DFT results

A-type yttrium(III) oxide / r2SCAN meta-GGA / frequency of the strongest IR mode 223 cm⁻¹ / highest infrared intensity among the vibrational modes 1594 km/mol / total IR intensity 4292 km/mol / maximum polar-mode LO frequency ω_LO 649 cm⁻¹
Pr₂O₂S (praseodymium oxysulfide) (space group #164) / r2SCAN meta-GGA / frequency of the strongest IR mode 344 cm⁻¹ / highest infrared intensity among the vibrational modes 1931 km/mol / total IR intensity 3922 km/mol / maximum polar-mode LO frequency ω_LO 527 cm⁻¹
magnesium zinc selenide MgZnSe₂ (space group #62) / r2SCAN+rVV10 and r2SCAN / frequency of the strongest IR mode 283 cm⁻¹ / highest infrared intensity among the vibrational modes 172 km/mol / total IR intensity 905 km/mol / maximum polar-mode LO frequency ω_LO 359 cm⁻¹
strontium gallium arsenide SrGa₂As₂ (space group #10) / r2SCAN meta-GGA / frequency of the strongest IR mode 143 cm⁻¹ / highest infrared intensity among the vibrational modes 179 km/mol / total IR intensity 1240 km/mol / maximum polar-mode LO frequency ω_LO 281 cm⁻¹
iron arsenide FeAs₄ (space group #20) / r2SCAN meta-GGA / frequency of the strongest IR mode 306 cm⁻¹ / highest infrared intensity among the vibrational modes 689 km/mol / total IR intensity 2537 km/mol / maximum polar-mode LO frequency ω_LO 342 cm⁻¹
FeHC5O4 (space group C2/m) / r2SCAN+U and HSE06 / frequency of the strongest IR mode 1542 cm⁻¹ / highest infrared intensity among the vibrational modes 2635 km/mol / total IR intensity 6792 km/mol / maximum polar-mode LO frequency ω_LO 3214 cm⁻¹
iron zirconium fluoride FeZrF₆ (space group #2) / r2SCAN+U and HSE06 / frequency of the strongest IR mode 500 cm⁻¹ / highest infrared intensity among the vibrational modes 760 km/mol / total IR intensity 2959 km/mol / maximum polar-mode LO frequency ω_LO 644 cm⁻¹
hafnium zirconium nickel antimonide HfZr₂Ni₄Sb₄ (space group #121) / r2SCAN meta-GGA / frequency of the strongest IR mode 235 cm⁻¹ / highest infrared intensity among the vibrational modes 863 km/mol / total IR intensity 2495 km/mol / maximum polar-mode LO frequency ω_LO 255 cm⁻¹
LaCr3(BO3)4 (space group R32) / r2SCAN+U and HSE06 / frequency of the strongest IR mode 1187 cm⁻¹ / highest infrared intensity among the vibrational modes 7652 km/mol / total IR intensity 21112 km/mol / maximum polar-mode LO frequency ω_LO 1451 cm⁻¹
HgV₂(P₂O₇)₂ (space group #2) / r2SCAN+U and HSE06 / frequency of the strongest IR mode 1019 cm⁻¹ / highest infrared intensity among the vibrational modes 2755 km/mol / total IR intensity 19472 km/mol / maximum polar-mode LO frequency ω_LO 1311 cm⁻¹
copper titanium sulfide Cu₄TiS₄ (space group #121) / r2SCAN meta-GGA / frequency of the strongest IR mode 440 cm⁻¹ / highest infrared intensity among the vibrational modes 738 km/mol / total IR intensity 1206 km/mol / maximum polar-mode LO frequency ω_LO 455 cm⁻¹
Ge(TeO3)2 (space group P21/c) / r2SCAN meta-GGA / frequency of the strongest IR mode 661 cm⁻¹ / highest infrared intensity among the vibrational modes 1388 km/mol / total IR intensity 6393 km/mol / maximum polar-mode LO frequency ω_LO 798 cm⁻¹
α-dicalcium pyrophosphate / r2SCAN meta-GGA / frequency of the strongest IR mode 1105 cm⁻¹ / highest infrared intensity among the vibrational modes 913 km/mol / total IR intensity 7099 km/mol / maximum polar-mode LO frequency ω_LO 1218 cm⁻¹
rubidium neodymium telluride RbNdTe₂ (space group #166) / r2SCAN+rVV10 and r2SCAN / frequency of the strongest IR mode 104 cm⁻¹ / highest infrared intensity among the vibrational modes 553 km/mol / total IR intensity 663 km/mol / maximum polar-mode LO frequency ω_LO 161 cm⁻¹
barium strontium telluride BaSr₄Te₅ (space group #139) / r2SCAN+rVV10 and r2SCAN / frequency of the strongest IR mode 112 cm⁻¹ / highest infrared intensity among the vibrational modes 866 km/mol / total IR intensity 1545 km/mol / maximum polar-mode LO frequency ω_LO 166 cm⁻¹
ZnB₂C₈N₈ (zinc tetracyanoborate) (space group #164) / r2SCAN+rVV10 and r2SCAN / frequency of the strongest IR mode 963 cm⁻¹ / highest infrared intensity among the vibrational modes 598 km/mol / total IR intensity 1656 km/mol / maximum polar-mode LO frequency ω_LO 2344 cm⁻¹
RbIO₃ (rubidium iodate) (space group #160) / r2SCAN meta-GGA / frequency of the strongest IR mode 721 cm⁻¹ / highest infrared intensity among the vibrational modes 1638 km/mol / total IR intensity 2285 km/mol / maximum polar-mode LO frequency ω_LO 807 cm⁻¹
BiTaO4 (space group Pnc2) / r2SCAN meta-GGA / frequency of the strongest IR mode 483 cm⁻¹ / highest infrared intensity among the vibrational modes 1855 km/mol / total IR intensity 8925 km/mol / maximum polar-mode LO frequency ω_LO 759 cm⁻¹
barium lanthanum tantalum oxide Ba₂LaTaO₆ (space group #14) / r2SCAN meta-GGA / frequency of the strongest IR mode 469 cm⁻¹ / highest infrared intensity among the vibrational modes 1558 km/mol / total IR intensity 12155 km/mol / maximum polar-mode LO frequency ω_LO 659 cm⁻¹
Ag2ZnSiTe4 (space group I-4) / r2SCAN+rVV10 and r2SCAN / frequency of the strongest IR mode 336 cm⁻¹ / highest infrared intensity among the vibrational modes 499 km/mol / total IR intensity 1149 km/mol / maximum polar-mode LO frequency ω_LO 347 cm⁻¹
Tm6ReO12 (space group R-3) / r2SCAN and HSE06 / frequency of the strongest IR mode 347 cm⁻¹ / highest infrared intensity among the vibrational modes 6839 km/mol / total IR intensity 18530 km/mol / maximum polar-mode LO frequency ω_LO 710 cm⁻¹
SrZnOTe (space group #186) / r2SCAN meta-GGA / frequency of the strongest IR mode 288 cm⁻¹ / highest infrared intensity among the vibrational modes 736 km/mol / total IR intensity 1628 km/mol / maximum polar-mode LO frequency ω_LO 583 cm⁻¹
thorium tantalum oxide ThTa₂O₇ (space group #12) / r2SCAN meta-GGA / frequency of the strongest IR mode 209 cm⁻¹ / highest infrared intensity among the vibrational modes 3462 km/mol / total IR intensity 14138 km/mol / maximum polar-mode LO frequency ω_LO 828 cm⁻¹
Sr₅B₄TeO₁₄ (space group #128) / r2SCAN meta-GGA / frequency of the strongest IR mode 1383 cm⁻¹ / highest infrared intensity among the vibrational modes 5053 km/mol / total IR intensity 17321 km/mol / maximum polar-mode LO frequency ω_LO 1481 cm⁻¹
Sr₂TeF₂ (space group #139) / r2SCAN meta-GGA / frequency of the strongest IR mode 229 cm⁻¹ / highest infrared intensity among the vibrational modes 597 km/mol / total IR intensity 1277 km/mol / maximum polar-mode LO frequency ω_LO 363 cm⁻¹
iron aluminum tin oxide FeAl₂SnO₆ (space group #1) / r2SCAN+U and HSE06 / frequency of the strongest IR mode 369 cm⁻¹ / highest infrared intensity among the vibrational modes 961 km/mol / total IR intensity 7749 km/mol / maximum polar-mode LO frequency ω_LO 778 cm⁻¹
K2S2 (space group P-62m) / r2SCAN+rVV10 and r2SCAN / frequency of the strongest IR mode 179 cm⁻¹ / highest infrared intensity among the vibrational modes 137 km/mol / total IR intensity 380 km/mol / maximum polar-mode LO frequency ω_LO 229 cm⁻¹
MgCdSeS (space group #156) / r2SCAN+rVV10 and r2SCAN / frequency of the strongest IR mode 286 cm⁻¹ / highest infrared intensity among the vibrational modes 397 km/mol / total IR intensity 1123 km/mol / maximum polar-mode LO frequency ω_LO 385 cm⁻¹
zinc cobalt iron oxide ZnCoFe₄O₈ (space group #216) / r2SCAN+U and HSE06 / frequency of the strongest IR mode 319 cm⁻¹ / highest infrared intensity among the vibrational modes 6955 km/mol / total IR intensity 11127 km/mol / maximum polar-mode LO frequency ω_LO 643 cm⁻¹
Ba₄TeS₃ (space group #65) / r2SCAN+rVV10 and r2SCAN / frequency of the strongest IR mode 141 cm⁻¹ / highest infrared intensity among the vibrational modes 649 km/mol / total IR intensity 2585 km/mol / maximum polar-mode LO frequency ω_LO 238 cm⁻¹
ZrSe₂ (zirconium diselenide) (space group #186) / r2SCAN+rVV10 and r2SCAN / frequency of the strongest IR mode 115 cm⁻¹ / highest infrared intensity among the vibrational modes 1722 km/mol / total IR intensity 1777 km/mol / maximum polar-mode LO frequency ω_LO 263 cm⁻¹
SrTiIrO6 (space group P312) / r2SCAN and HSE06 / frequency of the strongest IR mode 251 cm⁻¹ / highest infrared intensity among the vibrational modes 5806 km/mol / total IR intensity 12725 km/mol / maximum polar-mode LO frequency ω_LO 725 cm⁻¹